crystal  symmetry  theory  electronic dielectric permittivity εel (r2SCAN meta-GGA)
LiVMoO6  R3, no. 146  r²SCAN  5.53
FrH  Pm-3m  r²SCAN  3.57
NH4In4IBr4  P21/m, no. 11  r²SCAN  6.09
As2O3  P21, no. 4  r²SCAN  3.65
CuCdBS3  Cc, no. 9  r²SCAN  7.79
MgBe25Te26  P3, no. 143  r²SCAN  6.77
BeH2  P42/mnm, no. 136  r²SCAN  5.55
rosiaite (PbSb2O6)  -  r²SCAN  4.10